| Compound | Symmetry | System | Method | Remark | Result |
|---|---|---|---|---|---|
| the aqueous equilibrium [AuCl2(H2O)2]⁺ ⇌ [AuCl2(OH)(H2O)] + H⁺ | - | - | ωB97M-V/SMD//B3LYP-D4 with 12 explicit outer waters | this method missed its lab check; the method's mean absolute error on like measurements is 1.6 log units | pKa (25 °C) 0.0; standard Gibbs free energy of reaction at 25 °C 0.2 kJ mol⁻¹ |
| reaction TiCpCl3(g) + 5 AlH3(N(CH3)3)(g) → Al3Ti(s) + AlCp(g) + AlCl3(g) + 5 N(CH3)3(g) + 15/2 H2(g) | - | - | rev-vdW-DF2 | this method missed its lab check, putting depositions too far uphill | reaction energy from total electronic energies 1.06 eV; Δ_rG at 200 °C, p_i = 1 bar for every gas -4.19 eV; Δ_rG at 300 °C, p_i = 1 bar for every gas -5.20 eV; Δ_rG at 400 °C, p_i = 1 bar for every gas -6.22 eV |
| sinoite (Si₂N₂O) | - | F_O–F_O center, charge 0, C1 symmetry, atom: the defect's F with the longer distance to its nearest Si, with 2 Si as neighbours | r2SCAN meta-GGA | - | largest eigenvalue of the on-site force-constant matrix (all other atoms held fixed) 15.0 eV/Å²; middle eigenvalue of the on-site force-constant matrix with all other atoms held fixed 5.31 eV/Å²; self-force constant along the softest principal axis with the rest of the lattice frozen 3.89 eV/Å² |
| amorphous In-Ga oxide (In:Ga = 1:5) | - | In atom (bonded to 6 O; 3.35 Å from the defect) at an O vacancy (charge 0; the missing O was bonded to 2 In and 2 Ga; nearest metals In at 2.0 Å, In at 2.0 Å, Ga at 2.1 Å, Ga at 2.5 Å and Ga at 3.1 Å) | r2SCAN meta-GGA | such values missed their lab check, which had only other elements; a learned potential made the glass | C_Q (e²qQ/h) of ¹¹⁵In -417 MHz; EFG asymmetry parameter η 0.24 |
| gas-phase reaction CH3CHNCH3 → CH3CHNCH2 + H | - | - | a collision-limit estimate on CCSD(T)//PBE0-D3(BJ) with Lindemann falloff | not checked against measurements | log10 of the upper-bound first-order rate constant (s⁻¹) at 300 °C under 100 Pa of N₂ -17.1 |
| cubic AlAs | - | Siᵢ | r2SCAN with HSE06 band edges | a lower state may be missing; a charge may not be stable; an unsure finite-size correction; the guest may have taken a host atom's site | transition level (4+/2+) above E_v 0.11 eV; transition level (4+/2+) below E_c 1.97 eV |
| reaction Rh(acac)(cod)(g) + 53/2 O3(g) → Rh(s) + 13 CO2(g) + 7 H2(g) + 53/2 O2(g) + 5/2 H2O(g) | - | acac: acetylacetonate, cod: 1,5-cyclooctadiene | optB88-vdW//rev-vdW-DF2 | this method missed its lab check, putting depositions too far uphill | reaction energy from total electronic energies -88.34 eV; Δ_rG at 200 °C, p_i = 1 bar for every gas -103.55 eV; Δ_rG at 300 °C, p_i = 1 bar for every gas -106.53 eV; Δ_rG at 400 °C, p_i = 1 bar for every gas -109.48 eV |
| a-InGaZnO (In:Ga:Zn = 5:1:3) | - | O atom (bonded to 3 In and 1 Zn; 2.46 Å from the defect) at interstitial H (charge -1; as H on metal; nearest metals In at 1.9 Å, In at 2.1 Å, Ga at 2.2 Å, Zn at 3.0 Å and Zn at 3.1 Å) | HSE06 on r2SCAN geometries | such values missed their lab check; a learned potential made the glass; usually not the lowest form at this charge | ¹⁷O quadrupole coupling C_Q (eQV_zz/h) 3.31 MHz |
| monoclinic ZrO₂ | P2₁/c | Rh_Zr, with the pure elements as reservoirs | HSE06 hybrid DFT | a hybrid suits this metal reservoir poorly; not checked against measurements | defect formation energy at mid-gap 9.11 eV; equilibrium charge state for a mid-gap Fermi level -1 e; defect formation energy ΔH_D,q (q = +3, E_F = E_V) 7.51 eV; defect formation energy ΔH_D,q (q = +1, E_F = E_V) 8.88 eV; defect formation energy ΔH_D,q (q = 0, E_F = E_V) 9.94 eV; defect formation energy ΔH_D,q (q = -1, E_F = E_V) 11.75 eV |
| wurtzite GaN | P6₃mc | Fᵢ–V_Ga center, charge +1, spin 3/2, about C3v symmetry, nucleus: F with 1 N at 1.46 Å, part of the defect, 2.58 Å from the atom with the most spin | PBEsol on HSE06 geometries | a state with opposed spins is lower; the ground state is unsure | ∫(ρ↑ − ρ↓) dV over the atom's Voronoi cell 0.082 electrons |
| bare Ta(110) | - | ordered monolayer of the thiol C8H18S (R-SH → RS* + ½ H2, R = octyl), 5.21 molecules per nm², 2 per cell | BEEF-vdW on rev-vdW-DF2 geometries | this kind of calculation missed its lab check; such changes were mostly too negative | work function shift relative to the uncoated surface -2.52 eV |
| silicon (100) surface in the 2×1 reconstruction with one hydrogen atom bonded to each dimer atom | - | surface Si atom (bonded to 3 Si, and to O of the adsorbate; level with the adsorbate-free surface's top heavy atom) beside reacted benzaldehyde (turned into C7H7O (with H from the slab, on Si)), coverage 0.85 per nm² | HSE06 ΔSCF on r2SCAN+rVV10 geometries | its lab check passed, but had no case like this; other products may be lower | silicon 2p3/2 ionisation energy referred to the adsorbate-free surface's vacuum level after calibration against a single measured line 104.78 eV; silicon 2p3/2 core-electron binding energy shift (ΔCEBE) from the same level in the substrate 0.87 eV |
| gaseous AsH2(tBu) | - | name: (tert-butyl)arsine | r2SCAN-D4//ωB97X-D3(BJ) | this method's mean absolute error is over its lab check's limit | ionization energy without geometry relaxation 8.92 eV |
| cubic Cu₃Pt | Pm3̄m | superlattice extrinsic stacking fault on (111), with a shift of 1/3[-1-12] on each of two neighbouring planes | RPBE on r2SCAN geometries | the same calculation in r2SCAN missed its lab check | planar fault energy 84.4 mJ/m² |
| α-cristobalite SiO2(101) with 4.9 single silanols per nm² | - | O atom (in a molecule with no bond to the surface; bonded to C; one of 2 alike) of intact adsorbed CoCp(CO)2, coverage 0.61 per nm² | HSE06 ΔSCF on r2SCAN+rVV10 geometries | not checked against measurements | core-level O 1s binding-energy shift (relative to O bonded to C in gaseous CoCp(CO)2) 0.38 eV |
| rutile-type TiO₂ with 1 Zr substituted for Ti per 8 formula units | - | (101) film clamped to the lattice of RuO2, space group P-1, the ideal rutile cell's axes | DFT (PBEsol) | the same calculation in PBEsol on the r2SCAN+rVV10 structure missed its lab check; for one orientation of the dopants | aa component of the electronic dielectric tensor 7.10; high-frequency relative permittivity ε_∞ in the b direction 6.84; c-axis electronic dielectric constant 8.11 |